{"formula": "rhombohedral Cd5Sn3Se8", "sg": "R-3m, No. 166", "xc": "PBEsol", "remark": "without LO-TO splitting", "highest zone-center phonon frequency [cm⁻¹]": 154}